With r²SCAN, we obtain for an In atom (bonded to 6 O; 3.31 Å from the defect) at interstitial H (charge -1; as H on metal; nearest metals Ga at 1.5 Å, Zn at 2.5 Å, In at 2.6 Å, Zn at 2.9 Å and In at 3.3 Å) in amorphous InGaZnO4 (cooled at 270 K/ps) (remark: not checked against measurements; a learned potential made the glass; usually not the lowest form at this charge; without the cell's charged background, about 0.2 eV higher per unit of positive charge; with the core hole its sign may differ) an initial-state In 1s core-level binding energy shift relative to the In average in the defect-free film of -0.13 eV and an In 1s BE shift (initial state only, same atom, defective minus pristine) of -0.14 eV.